{"compound": "single nickel adatom at the B-type step edge, with its triangular microfacet, on aluminum (111)", "method": "transition-state theory on r2SCAN+rVV10", "remark": "this method missed its lab check on barriers; the adatom is metastable, as it's lower once it enters or rearranges the surface", "rate per path of hopping on the terrace (25 °C) [s⁻¹]": 1.8e+10, "rate per path of hopping on the terrace (100 °C) [s⁻¹]": 5e+10, "rate per path of hopping on the terrace (250 °C) [s⁻¹]": 1.7e+11}
{"compound": "a single Ag adatom at a close-packed step of Nb(110)", "method": "transition-state theory on PBEsol", "remark": "the same calculation in r2SCAN+rVV10 missed its lab check on barriers", "rate per path of hopping on the terrace (25 °C) [s⁻¹]": 2.8e+07, "rate per path of hopping on the terrace (100 °C) [s⁻¹]": 2.4e+08, "rate per path of hopping on the terrace (250 °C) [s⁻¹]": 2.6e+09, "rate per path of hopping on the terrace (400 °C) [s⁻¹]": 9.9e+09}